Computed values

surface reaction MoCl(ads) → Mo(ads) + Cl(ads) on tetragonal MoSi2(112) (Si-terminated, O precoverage 12.1 nm⁻²), periodic surface cell of 1.24 square nanometres
functional: RPBE//rev-vdW-DF2
remark: the surface itself rearranges; the layer rearranges into a higher form than its reference, and a lower one may exist; an adsorbed atom has sunk below the surface; the layer has a lower arrangement that the search missed; the saddle has no imaginary mode on a rigid slab; may include a further rebuilding of the surface
activation energy from the adsorbed reactant: 0.05 eV

decomposition of surface-bound H2 to 2 surface-bound hydrogen atoms on Ru(0001) already carrying 11.8 O per nm², periodic surface cell of 1.02 square nanometres
functional: RPBE//rev-vdW-DF2
remark: a stray imaginary mode, so a lower structure may lie near
activation energy from the adsorbed reactant: 0.47 eV

reaction Mo((CH3)3CN)2(N(CH3)2)2* → Mo((CH3)3CN)(N(CH3)2)2* + (CH3)3CN* on Mo(110)
functional: RPBE//rev-vdW-DF2
activation energy from the adsorbed reactant: 0.21 eV
apparent activation barrier, referenced to the gas-phase reactant: -0.22 eV

dissociation of adsorbed CH3CH2CH2CH2 into CH3CH2CH2CH* and H* on Si-terminated t-WSi2(112) (tetragonal)
functional: RPBE//rev-vdW-DF2
remark: the barrier may be too low, as DFT didn't follow the whole path
activation energy from the adsorbed reactant: 1.72 eV